First-principles data

crystal & system & theory & remark & result \\
\hline
solid Hf(C16H20)(BH4)2 (C16H20 has SMILES CC(C)(c1ccc[cH-]1)C(C)(C)c1ccc[cH-]1) & molecular crystal, space group P-1, 2 formula units per primitive cell, hypothetical packing copied from the Zr analogue & PBE0-D4//rev-vdW-DF2 & the same calculation in rev-vdW-DF2 missed its lab check on differences between like compounds & sublimation energy at 0 K without ZPE 112.3 kJ/mol; molar enthalpy of sublimation at T = 298 K, taken as the electronic sublimation energy minus 2RT 107.4 kJ/mol; D4 contribution to ΔE$_{sub}$ (static) 105.2 kJ/mol \\
solid Fe(C7H7O)2 (C7H7O has SMILES CC([O-])=C1C=CC=C1) & molecular crystal, space group P21/c, 4 formula units per primitive cell & r²SCAN+rVV10//rev-vdW-DF2 & the same calculation in rev-vdW-DF2 missed its lab check on differences between like compounds & sublimation energy at 0 K without ZPE 140.9 kJ/mol; subl. enthalpy (298 K) 134.4 kJ/mol \\
solid Y(C8H17N2)3 (C8H17N2 has SMILES CC[N-]C(C)=NC(C)(C)C) & molecular crystal, space group P21/c, 4 formula units per primitive cell, hypothetical packing copied from the Gd analogue & r²SCAN-D4//rev-vdW-DF2 & the same calculation in rev-vdW-DF2 missed its lab check on differences between like compounds & sublimation energy at 0 K without ZPE 135.5 kJ/mol; molar enthalpy of sublimation at T = 298 K, taken as the electronic sublimation energy minus 2RT 130.5 kJ/mol; D4 contribution to ΔE$_{sub}$ (static) 97.2 kJ/mol \\
solid V(NMe2)4 & molecular crystal, space group P-1, 4 formula units per primitive cell & PBE0-D4//rev-vdW-DF2 & the same calculation in rev-vdW-DF2 missed its lab check on differences between like compounds & sublimation energy at 0 K without ZPE 73.7 kJ/mol; subl. enthalpy (298 K) 69.5 kJ/mol; D4 contribution to ΔE$_{sub}$ (static) 85.7 kJ/mol \\